Calculated properties

Compound; Case; Theory; Remark; Isotropic ¹¹⁹Sn hyperfine coupling a [MHz]; Axial ¹¹⁹Sn hyperfine coupling b (A∥ = a + 2b) [MHz]
cassiterite (SnO2); Sn-site Mn, charge +1, spin 2, about C2v symmetry, nucleus: Sn with 6 O at 2.05 to 2.11 Å, 3.59 Å from the atom with the most spin, mean of 2 alike; r²SCAN on HSE06 geometries; the isotropic part lacks core polarization; -13.2; -1.05